* BiSb3SeTe5 [Cm], (001) in-plane biaxial strain of -1%: r2SCAN+D3(BJ) energy difference ΔE with respect to the unstrained lattice 1.629 meV atom⁻¹, mean biaxial stress (tension positive) -0.804 GPa
* rock-salt PbSe [Fm-3m], +1% biaxial strain in the (111) plane, other dimensions held: GFN1-xTB (tight binding) energy difference ΔE with respect to the unstrained lattice 3.310 meV atom⁻¹, mean biaxial stress (tension positive) 2.003 GPa
* SrRuO3 [I4/mcm], -1.5% biaxial strain in the (001) plane: PET-OMat-S (machine-learned potential) energy difference ΔE with respect to the unstrained lattice 4.288 meV atom⁻¹, mean biaxial stress (tension positive) -3.661 GPa
* B2 MnZn [Pm-3m], -3.6% biaxial strain in the (001) plane, other dimensions held: GGA-PBE (remark: doubtful) energy difference ΔE with respect to the unstrained lattice 25.03 meV atom⁻¹
* Ta2O5 [Pbam], (001) in-plane biaxial strain of -3%: SevenNet-l3i5 (machine-learned potential) energy difference ΔE with respect to the unstrained lattice 4.764 meV atom⁻¹, mean biaxial stress (tension positive) -2.278 GPa
* W3S4Se2, sheet, -1.5% uniaxial strain along a shortest lattice vector: Stillinger-Weber (force field) energy difference ΔE with respect to the unstrained lattice 2.541 meV atom⁻¹, uniaxial stress as force per unit width (positive for tension) -1.874 N/m
* CdZn3Se4 [Pmm2], (100) in-plane biaxial strain of +2.4%: Stillinger-Weber (force field) energy difference ΔE with respect to the unstrained lattice 9.943 meV atom⁻¹, mean biaxial stress (tension positive) 2.708 GPa
* Ba2LaAg3O6 [P4/mmm], (110)-plane biaxial strain: +4.5%, cell clamped out of plane: SevenNet-0 (machine-learned potential) energy difference ΔE with respect to the unstrained lattice 31.24 meV atom⁻¹, mean biaxial stress (tension positive) 5.560 GPa
* CdZnTe2 [Cm], (001) in-plane biaxial strain of -3%: r²SCAN (remark: doubtful) energy difference ΔE with respect to the unstrained lattice 12.81 meV atom⁻¹
* beta-Y2Si2O7, uniaxial strain ε = -0.8% along [001]: GGA-PBE energy difference ΔE with respect to the unstrained lattice 0.356 meV atom⁻¹, σ (uniaxial, tension positive) -0.943 GPa
* Sr2HfTiO6 [Pmm2], uniaxial strain ε = +1% along [010]: SevenNet-l3i5+D3(BJ) (machine-learned potential) energy difference ΔE with respect to the unstrained lattice 1.058 meV atom⁻¹, σ (uniaxial, tension positive) 2.571 GPa
* ScInN2 [P4/mmm], +0.75% uniaxial strain along [001]: optB88-vdW energy difference ΔE with respect to the unstrained lattice 0.434 meV atom⁻¹, σ (uniaxial, tension positive) 1.526 GPa
* In3GaP4 [P-4m2], (001)-plane biaxial strain: +1.6%, cell clamped out of plane: MACE-MPA-0+D3(BJ) (machine-learned potential) energy difference ΔE with respect to the unstrained lattice 6.073 meV atom⁻¹, mean biaxial stress (tension positive) 2.382 GPa
* Ti [P6/mmm], (11-20) in-plane biaxial strain of -1.6%: MACE-MPA-0 (machine-learned potential) energy difference ΔE with respect to the unstrained lattice 5.963 meV atom⁻¹, mean biaxial stress (tension positive) -3.530 GPa
* SiO2 [C2/c], -4.5% uniaxial strain along [010]: Tersoff (force field) energy difference ΔE with respect to the unstrained lattice 6.597 meV atom⁻¹, σ (uniaxial, tension positive) -2.864 GPa
* MnFeCo6 [P4/mmm], uniaxial strain ε = -2.4% along [110]: LDA (remark: doubtful) energy difference ΔE with respect to the unstrained lattice 8.866 meV atom⁻¹